First-principles data

## MgCdZn6O8 in Cm
LDA results
me*: 0.14 m_e

## orthorhombic SnGeSi4 in Imm2, no. 44
PBEsol results
remark: doubtful: the gap is so narrow that the bands may be inverted
me*: 0.28 m_e

## tetragonal PbZnO2 in P4mm, no. 99, nanosheet, thickness 1 layer
rVV10 results
me*: 0.44 m_e

## orthorhombic Li4AgCl3Br2 in Immm, no. 71
r2SCAN results
me*: 0.53 m_e

## LuInAl2O6 in R3
r2SCAN results
me*: 0.40 m_e

## triclinic SiGe3N4O2 in P1, no. 1
RPBE results
me*: 0.42 m_e

## monoclinic HfZrS3Se in Cm, no. 8
PBE+D3(BJ) results
remark: doubtful
me*: 0.55 m_e

## ScGe2SbS5 in P3m1, sheet, 1 layer
rev-vdW-DF2 results
me*: 1.11 m_e

## AlIn2GaTeSe3 in Cm
PBE+D3(BJ) results
me*: 0.12 m_e

## orthorhombic Ti2N2O in Cmc2_1, no. 36
PBE results
me*: 0.94 m_e

## Rb2SnBr2Cl4 in I4/mmm
r2SCAN results
me*: 0.44 m_e

## Sc2YInO6 in R3
PBEsol results
me*: 0.53 m_e

## monoclinic Sn3S5Se in Cm, no. 8
PBE+D3(BJ) results
remark: doubtful
me*: 0.36 m_e

## BaCaF2Cl2 in Imma
WC results
me*: 0.52 m_e

## monoclinic WMoTe4 in C2/m, no. 12
rev-vdW-DF2 results
remark: doubtful
me*: 0.47 m_e

## monoclinic HfMoO5 in Cm, no. 8
r2SCAN results
me*: 1.07 m_e

## cubic K4MgNi3F12 in Im-3m, no. 229
r2SCAN results
remark: not the ground state
me*: 1.76 m_e

## tetragonal Al5PAs4 in I-4, no. 82
LDA results
remark: doubtful
me*: 0.36 m_e

## tetragonal Sr2HfZrO6 in I4/m, no. 87
PBEsol results
me*: 0.66 m_e

## ScGaInAlO6 in Cm
PBE results
me*: 0.33 m_e

## In2BiGaO6 in R3
WC results
me*: 0.54 m_e

## trigonal HfTi2SnO8 in P3m1, no. 156
PBE results
remark: doubtful
me*: 5.63 m_e

## cubic Cs3RbAu4 in Im-3m, no. 229
r2SCAN results
me*: 0.27 m_e

## trigonal KNa5Sb2 in P3m1, no. 156
PBEsol results
me*: 0.07 m_e

## Nowotny–Juza LiZnAs
RPBE results
me*: 0.04 m_e

## YNbO4 in P21
PBEsol results
me*: 1.48 m_e

## monoclinic SnGeSi18 in Cm, no. 8
GFN1-xTB (tight binding) results
remark: doubtful: the gap is so narrow that the bands may be inverted
me*: 0.41 m_e

## orthorhombic MgHf2O5 in Cmcm, no. 63
PBEsol results
me*: 0.48 m_e

## monoclinic Zn5S3Te2 in C2, no. 5
r2SCAN results
me*: 0.16 m_e

## monoclinic GaAl3As3Sb in Cm, no. 8
LDA results
me*: 0.28 m_e

## 3R-MoS2, nanosheet, number of layers: 2
LDA (VWN) results
remark: doubtful
me*: 0.76 m_e

## tetragonal CdMgTe2 in P-4m2, no. 115
RPBE results
me*: 0.13 m_e